m-O2Zr, Pt at the Zr position, M_tot = 1 μ_B at q = -3, M_tot = 0 μ_B at q = -4, metastable state at q = -4 by DFT-r2SCAN (remark: one charge is never the lowest (negative U); it has rearranged away from the named sites) → total mass-weighted distortion ΔQ (-3/-4) 6.15 amu^½ Å, peak atomic displacement for the -3/-4 charge-state pair 0.38 Å
wurtzite AlN in No. 186, Cl at the N position, spin magnetic moments of 0 and 1 μB in charge states +2 and +1, respectively by HISS → total mass-weighted distortion ΔQ (+2/+1) 1.88 amu^½ Å, peak atomic displacement for the +2/+1 charge-state pair 0.24 Å
wurtzite GaN in P63mc, Ge on Ga's site next to a vacancy of Ga, net spin 3 μB at charge +1 and 2 μB at charge 0 by DFT-r2SCAN (remark: the spin is unsure) → total mass-weighted distortion ΔQ (+1/0) 1.35 amu^½ Å, peak atomic displacement for the +1/0 charge-state pair 0.11 Å
orthorhombic HfO2 in No. 29, W at the Hf position, spin magnetic moments of 2 and 3 μB in charge states 0 and -1, respectively by DFT-r2SCAN → total mass-weighted distortion ΔQ (0/-1) 4.48 amu^½ Å, peak atomic displacement for the 0/-1 charge-state pair 0.31 Å
4H-SiC in P63mc, N on C's site next to a vacancy of C, on the hexagonal site of C and the quasi-cubic site of C, net spin 0 μB at charge +3 and 1 μB at charge +2, in a metastable form at charge +2 by DD-r²SCAN (remark: the pair isn't bound at some charges) → total mass-weighted distortion ΔQ (+3/+2) 1.67 amu^½ Å, peak atomic displacement for the +3/+2 charge-state pair 0.20 Å
alpha-quartz O2Si in No. 154, complex formed by Hf at the Si position and interstitial F, M_tot = 1 μ_B at q = 0, M_tot = 0 μ_B at q = -1, metastable state at q = 0 by DD-r²SCAN → total mass-weighted distortion ΔQ (0/-1) 3.91 amu^½ Å, peak atomic displacement for the 0/-1 charge-state pair 0.34 Å
HfSiO4 in I41/amd, N on O's site, net spin 0 μB at charge +5 and 1 μB at charge +4, in a metastable form at charge +4 by DFT-r2SCAN (remark: it has rearranged away from the named sites; the same atoms are lower as another defect; an unsure charge correction) → total mass-weighted distortion ΔQ (+5/+4) 10.28 amu^½ Å, peak atomic displacement for the +5/+4 charge-state pair 1.31 Å
α-Al2O3 in No. 167, Ta at the Al position, spin magnetic moments of 0 and 1 μB in charge states +2 and +1, respectively by HISS → total mass-weighted distortion ΔQ (+2/+1) 1.19 amu^½ Å, peak atomic displacement for the +2/+1 charge-state pair 0.11 Å